First-principles data

Compound	Space group	System	Theory	Remark	Result
initially bare Ag(111), after adsorbing 4.6 N per nm²	-	0.86 nm² cell	r²SCAN+rVV10	a rebuilt layer, which a real surface needn't reach	initial-state mean Bader charge of the surface silver atoms that go on to bond 1 added N 0.00 e; post-modification mean Bader charge of surface Ag bound to 1 added N 0.16 e; avg. Ag-Ag back bond length, surface before modification, intact bonds, surface Ag with 1 added N 2.880 Å; avg. Ag-Ag back bond length, modified surface, intact bonds, surface Ag with 1 added N 2.926 Å
bilayer of GaSe-type GaInS2 (S-Ga-In-S from the bottom) on PtSe2 sliding from AbC AbbA to AbC BccB stacking	-	sites lettered from the bottom, anions in capitals, strained to a common lattice	HSE06-D3(BJ) on r²SCAN+rVV10 geometries	not checked against measurements	electrostatic potential step change (top − bottom, in vacuum) -78.8 mV; reversible 2D polarisation P⊥ (half the absolute change in perpendicular dipole moment per unit area) 0.349 pC/m
Ge(111), with one Cl on each top Ge atom, after adsorbing 7.2 O per nm²	-	reaction O(g) → O(surface), 1.25 nm² cell	rev-vdW-DF2//r²SCAN+rVV10	r2SCAN+rVV10 missed its lab check on metals; a rebuilt layer, which a real surface needn't reach	avg. reaction energy, zero to current coverage -5.21 eV
a-In–Ga–Zn–O with cation ratio In:Ga:Zn = 2:1:2	-	In atom (bonded to 5 O; 3.74 Å from the defect) at interstitial H (charge -1; as a hydroxyl; nearest metals Zn at 2.4 Å, Zn at 2.5 Å, In at 2.7 Å, In at 2.9 Å and In at 3.0 Å)	DFT (r2SCAN)	such values missed their lab check, which had only other elements; a learned potential made the glass; it may ionize in a larger cell; metals trap two of the electrons, and in HSE06 such forms are almost never as stable as charge +1; includes a lasting rearrangement of the glass	¹¹⁵In quadrupolar coupling constant C_Q 248 MHz; asymmetry ηQ of the quadrupole coupling tensor 0.46
HBr adsorbed on bare anatase TiO2(001)	-	coverage 0.78 per nm², intact	r²SCAN+rVV10	the real surface's reconstruction is left out; the surface is metastable, as it has a lower form; at best metastable, as a reacted form is lower in r2SCAN+rVV10; a bond of the surface opens	adsorbate charge state from Bader charge analysis (net charge, electron gain negative) 0.07 e; vacuum level shift upon adsorption -0.04 eV
gas-phase abstraction pathway from RhF₆ + SiCl₃ to RhF₅ + SiCl₃F	-	-	ωB97X-D3(BJ)	-	ΔS of reaction at 1 bar and 298 K 17.2 J/(mol K); ΔZPE of reaction 1.0 kJ mol⁻¹
monolayer of MoS2, then modified (S replaced by 2 O: 2.9 per nm²)	-	recoil ejection of SO from the surface, kick along the outward normal to the group SO as a whole, which has 2 S-O bonds to the surface and whose S lies 0.87 Å below the highest atom, 1.40 nm² cell at 0 K	r²SCAN molecular dynamics	not checked against measurements	outward E_kin of SO₂ after escape (estimate for 2.528 eV recoil) 0.24 eV; outward E_kin of SO₂ after escape (estimate for 2.695 eV recoil) 0.47 eV; outward E_kin of SO₂ after escape (estimate for 3.148 eV recoil) 0.53 eV; outward E_kin of SO₂ after escape (estimate for 5.246 eV recoil) 2.45 eV
the reaction Ru(tmm)(CO)3* → Ru(CO)3* + tmm* on Ru(10-15) precovered with 2.4 tmm per nm²	-	1.69 nm² cell, tmm: trimethylenemethane	r²SCAN+rVV10//rev-vdW-DF2	the same calculation in rev-vdW-DF2 missed its lab check on clean surfaces' barriers; a ligand is bound by another atom than usual; the barrier may be far too high, as the path may not begin at the reactant's lowest pose	activation energy from the adsorbed reactant 0.65 eV
oxygen vacancy with added hydrogen near the interface between Si₄O₅N₂ and (001) silicon	-	4.7 Å into the amorphous Si4O5N2 from interface 1	hybrid DFT (HSE06)	one site in one model; this method missed its lab check	isotropic HFCC (29Si) of the atom with the largest spin population, charge state 0 -1035.9 MHz
reaction Ru(Me-amd)2(CO)2* → Ru(Me-amd)2(CO)* + CO* on Al-terminated RuAl(100) precovered with 1.9 Me-amd per nm²	-	1.61 nm² cell, Me-amd: N,N'-dimethylacetamidinate	RPBE//rev-vdW-DF2	any barrier to entering the layer is left out; DFT didn't follow the whole path	ETS relative to the gas-phase reactant 2.66 eV
sinoite (disilicon dinitride oxide)	-	Ni_Si center, charge +1, spin 5/2, about C1 symmetry, nucleus: Ni with 1 O at 1.75 Å and 3 N at 1.85 to 1.89 Å, part of the defect and with the most spin	r²SCAN on HSE06 geometries	transition-metal guests' couplings missed their lab check; much of the isotropic part may be the PAW potential's error; the orbital term is left out, and may be large	isotropic ⁶¹Ni hyperfine interaction 41.8 MHz
Hf at the Σ3 (112)[1-10] symmetric tilt grain boundary in fcc Rh	-	most stable site, one solute atom per 0.71 nm²	DFT (r2SCAN)	-	nearest Rh neighbor distance of the Hf solute 2.63 Å; Q_Bader(Hf solute) 1.82 e; atomic volume of the Hf solute (Voronoi) 15.9 Å³
AlN(10-10), with one NH2 on each top Al and one H on each top N	-	band of the antisymmetric Al-N stretch of NH bonded to three Al (one mode per cell) at the reacting site after the step N-H* + HfCl4 → N-HfCl3* + HCl, 0.9 nm² cell	rev-vdW-DF2	the product may have lower forms; less sure, as it couples to atoms that were held	harmonic normal-mode frequency 691 cm-1
Co	Fm-3m	open step along [11-2] on the (111) surface, unreconstructed, one layer high, from the vicinal (132) surface with terraces 4.9 Å wide	DFT (PBEsol)	-	reduction in step energy per period due to relaxation 70 meV; excess broken bonds over the flat terrace per repeat unit of the step edge (bond length ≤ 2.94 Å) 4; period along the step edge 4.24 Å; step height 2.00 Å
R3m InGaZnO₄ with 11.1% of the In atoms replaced by Re (1.4×10²¹ cm⁻³)	-	crystal with Ga and Zn in separate layers, periodic array of neutral dopants, at the undoped r2SCAN lattice, no spin-orbit coupling	TASK on r²SCAN geometries	the same calculation in HSE06 missed its lab check	calculated energy gap change of the dopant-free host with an equal number of excess electrons in a homogeneous neutralizing background -0.034 eV; absorption-edge blueshift for the pristine host with as many added electrons and a uniform compensating background 1.244 eV; Drude effective mass of the pure host with as many conduction electrons on a homogeneous positive background 0.473 mₑ; unscreened free-carrier plasma energy of the undoped crystal with as many electrons and a uniform neutralising background 1.99 eV
Hf	P63/mmc	dissolved Ni	DFT (r2SCAN)	this method missed its lab check on differences between solutes	equilibrium activation energy for diffusion by the vacancy mechanism, relative to its most stable site 3.14 eV